Computed values

Task: estimate the PBEsol result for Au diffusion along the coincidence interface of Cu(111) with Ti-terminated TiN(111) (matched at 4:3 surface cells, rotated by 30°, TiN strained by -2.4% and -2.4%) (remark: the same calculation in r2SCAN missed its lab check; an idealized interface; may depend on the cell's width).
Answer: Em of the Au interstitial/interstitialcy along [-101] 0.95 eV and Em of the Au interstitial/interstitialcy along [1-21] 0.95 eV